Simulation summary

alpha-quartz SiO2 (P3221), Zn on Si's site, charge -1, spin 1/2, about C2 symmetry, nucleus: O with 2 Si at 1.60 to 1.62 Å, 2.59 Å from the atom with the most spin, mean of 2 alike by r²SCAN on HSE06 geometries -> ¹⁷O quadrupole coupling constant -5.00 MHz, integrated spin magnetization in the atom's Voronoi volume 0.013 electrons
HfO2 (hafnium oxide) (Pca21), point defect C_O, charge +3, spin 1/2, on the O site with 4 Hf at a mean 2.18 Å, about C1 symmetry, nucleus: O with 1 C at 1.39 Å and 3 Hf at 2.15 to 2.44 Å, 1.39 Å from the atom with the most spin by r²SCAN on HSE06 geometries (remark: the electron may be partly the host's own) -> ¹⁷O quadrupole coupling constant -6.76 MHz, integrated spin magnetization in the atom's Voronoi volume 0.089 electrons
α-alumina, point defect Fe_i, charge 0, spin 1, about S6 symmetry, nucleus: O with 4 Al at 1.85 to 2.05 Å and 1 Fe at 2.13 Å, 2.13 Å from the atom with the most spin, mean of 6 alike by PBEsol on HSE06 geometries (remark: the sign means little, as η is near 1) -> ¹⁷O quadrupole coupling constant 1.31 MHz
InGaZnO4 (P2/m), N on O's site, Ga and Zn ordered in rows, charge 0, spin 1/2, on the O site with 2 Ga and 2 Zn at a mean 2.03 Å, about Cs symmetry, nucleus: O with 1 Ga at 1.95 Å and 3 In at 2.20 to 2.22 Å, 2.83 Å from the atom with the most spin, mean of 2 alike by r²SCAN on HSE06 geometries -> ¹⁷O quadrupole coupling constant -1.32 MHz, integrated spin magnetization in the atom's Voronoi volume 0.024 electrons